First-principles data

Mn2VS4 (space group Cm) by r2SCAN+rVV10 -> V/N 17 Å³/atom
Al₆Ta₂WO₉ (space group P321, #150) by DFT-r2SCAN -> net magnetic moment μ 0.0 μB/atom